trigonal InSbS3 (space group P3m1, no. 156) | TASK | hole effective mass (harmonic mean over directions) 0.896 m0
Pb2SeTe, freestanding sheet | rMS-RPBEl (remark: doubtful) | hole effective mass (harmonic mean over directions) 0.134 m0
tetragonal BaSrCa2Bi2O (space group I4mm, no. 107), fixed BaSrCa2Sb2O cell | DFT (PBEsol) | hole effective mass (harmonic mean over directions) 0.142 m0
tetragonal Mg3Sn2ZnO6 (space group P4mm, no. 99) | DFT-LDA | hole effective mass (harmonic mean over directions) 2.050 m0
monoclinic Pb4Zn4Se2Te3S3 (space group Pm, no. 6) | DFT (PBEsol) (remark: doubtful: the gap is so narrow that the bands may be inverted) | hole effective mass (harmonic mean over directions) 0.482 m0
monoclinic C12H28NiP2Se4 (space group P2_1/c, no. 14), at a pressure of 6 GPa | rVV10 (remark: doubtful) | hole effective mass (harmonic mean over directions) 7.158 m0
Ba2ZrS2Te2 (space group I4/mmm) | mBEEF | hole effective mass (harmonic mean over directions) 0.377 m0
SrPbW2O8 (space group I-4) | DFT (PBEsol) | hole effective mass (harmonic mean over directions) 2.154 m0
monoclinic C2HgN2Te2 (space group C2/m, no. 12) | r²SCAN+D3(BJ) | hole effective mass (harmonic mean over directions) 0.792 m0
triclinic C22H8S6 (space group P-1, no. 2), at a pressure of 1 GPa | r²SCAN+rVV10 | hole effective mass (harmonic mean over directions) 2.478 m0
PtS2 (space group P63mc) | DFT-LDA | hole effective mass (harmonic mean over directions) 2.862 m0 | polycrystalline shear modulus in the Voigt-Reuss-Hill approximation 35.52 GPa | isotropic Young's modulus in the Voigt–Reuss–Hill (VRH) scheme 90.76 GPa | elastic stiffness c11 189.7 GPa | elastic stiffness c12 79.74 GPa
hexagonal RbY2TlSe4 (space group P-6m2, no. 187) | SG4 | hole effective mass (harmonic mean over directions) 0.601 m0